Calculated properties

Calculations on GdTaO4 (P2/c) with r2SCAN yield a maximum atom-resolved spin moment of 6.929 μ_B.
Calculations on P_Se (next to 3 Cd and 1 Hg) in Cd3HgSe2Te2 (Pm, monoclinic) (1/8 substitution) with r2SCAN yield a calculated largest gap near EF of 0.248 eV and a calculated electronic gap between occupied and empty levels of 0.000 eV.
Calculations on silicon mononitride (SiN) (Pnnm, orthorhombic) with PBEsol yield a formation energy per atom of -0.97 eV/atom.
With HSE06, we obtain for V_Co^0 in cobalt molybdenum phosphide (CoMoP2) (P63/mmc, hexagonal) (calculated in a cell of 32 atoms) a DOS near EF (about ±0.4 eV) of 0.270 states/eV per atom.